First-principles data

With r²SCAN+U, we obtain for the calcium vanadium oxide CaV3O4 (Cmmm, No. 65) a bulk modulus K of 166 GPa.

With r2SCAN, we obtain for Y6AgBi2 intermetallic (P-62m, No. 189) a ρ_calc of 6.67 g/cc, a formation energy ΔEcp relative to the most competing phases of -1 meV/atom, a cohesive energy Ec of 4.16 eV/atom and a total DOS at the Fermi energy of 0.58 per eV per atom.